Computed values

α-quartz silicon dioxide (space group P3221), defect pair of Ge incorporated on the Si sublattice and Zr incorporated on the Si sublattice (GeSi–ZrSi), charge -1, spin 1/2, about C1 symmetry, nucleus: Si with 4 O at 1.59 to 1.64 Å, 3.08 Å from the atom with the most spin / PBEsol on HSE06 geometries (remark: a lower, rearranged state exists; the isotropic part lacks core polarization) / isotropic HFCC of ²⁹Si: -23.0 MHz / axial spin-dipolar term b of the ²⁹Si A-tensor (A∥ = a_iso + 2b): -2.30 MHz
LiF (lithium fluoride) (space group Fm-3m), (110)[1-10] shear loading, all other σij = 0 / RPBE (remark: past the first instability in r2SCAN) / shear force per unit deformed area at 14% shear strain: 2.61 GPa / shear force per unit deformed area at 17.5% shear strain: 2.90 GPa / shear force per unit deformed area at 19.2% shear strain: 2.98 GPa / shear force per unit deformed area at 20.1% shear strain: 3.00 GPa / shear force per unit deformed area at 21% shear strain: 3.02 GPa / shear force per unit deformed area at 24.5% shear strain: 3.00 GPa
Al diffusion in bulk bcc Mo / RPBE (remark: the same calculation in r2SCAN missed its lab check) / activation enthalpy of diffusion, including any defect formation enthalpy: 3.99 eV
a shorted capacitor of polar (Pca21) Hf0.5Zr0.5O2 (001) between Mo(110) electrodes, 8 cation planes thick, ordered alloy, bcc Mo strained to fit the film, abrupt single-domain model, polarization counted from cubic fluorite, polarized from bottom to top, with one added O atom in the bottom electrode, one per 79 Å², neutral cell, planes counted from the interface that the polarization points away from / r²SCAN+rVV10 (remark: not checked against measurements) / average cation charge from Bader analysis in cation layer 7: 2.66 e / average cation charge from Bader analysis in cation layer 8: 2.26 e
Si-N bond breaking by H2O (H3PO4-assisted, aqueous, Si3N4 cluster model SiF3-NHSi(OH)3), explicit solvation by 3 further H2O, 1 mol/L etchant, second pathway other than the lowest identified, proceeding associatively / ωB97M-V/C-PCM//B3LYP-D4 (remark: this method missed its lab check; ωB97M-V's Si-N barriers are far below those from measured etch rates) / ΔG‡ at 25 °C (maximum rise in G from the reactants or any prior minimum): 72.8 kJ mol⁻¹
an O vacancy in amorphous In-Ti oxide (In:Ti = 5:1), mean over sites / r2SCAN meta-GGA (remark: a learned potential made the glass; probably too shallow; leaves out levels buried in the valence band, so may be too shallow; some of its traps are shallow in r2SCAN, and may ionise in a larger cell) / occupied defect-state KS energy minus CBM energy, charge 0: -0.65 eV
zircon-type hafnium orthosilicate, defect pair of F incorporated on the O sublattice and a missing O atom (FO–VO), defect charge -1, Cs point symmetry / RPBE at r²SCAN's lattice / length of the shortest F–Hf bond at the defect center: 2.083 Å
decomposition of chemisorbed or physisorbed COOH to surface-bound CO2 and H on Hf/N-terminated HfN(100) / optB88-vdW//rev-vdW-DF2 (remark: not checked against measurements) / surface reaction energy ΔE, each adsorbate in its own cell: -0.69 eV
reaction [Hf(C6H6O7)(H2O)5]²⁺ ⇌ [Hf(C6H5O7)(H2O)5]⁺ + H⁺ in aqueous solution, ligand, in any protonation state: citrate / LC-ωPBE-D3(BJ)/SMD//B3LYP-D4 with no outer waters and a literature proton hydration energy (remark: the same calculation in ωB97M-V/SMD missed its lab check; the method's mean absolute error on like measurements is 4.1 log units) / −log₁₀ Ka (T = 25 °C): -1.7
uncovered (111) face of iridium, band of the C-H stretch of CH3 bonded to O (the 2nd highest in wavenumber of 3 such; one mode per cell) at the reacting site before the step OMe* + H* → MeOH (earlier: MeOH dissociates at a bond to H), 1.0 nm² supercell / DFT (PBEsol) / ⟨d⟩ of the stretching bonds: 1.139 Å
tetragonal STO, missing Ti atom (VTi), total magnetic moment 0 μB for q = -2 and 1 μB for q = -3, metastable configuration at q = -2 / r2SCAN meta-GGA (remark: one charge is never the lowest (negative U); depends on the cell's size; may include a distortion of the host itself; this method missed its lab check) / (2−/3−) defect level above the top of the valence band: 0.56 eV / (2−/3−) defect level below the bottom of the conduction band: 1.74 eV
a-InGaO (In:Ga = 1:2), O atom (bonded to 2 In and 2 Ga at 1.96 to 2.42 Å), quenched, defect-free, sample ID 8 / LAK on r²SCAN geometries (remark: such values missed their lab check; a learned potential made the glass) / ¹⁷O C_Q: 2.81 MHz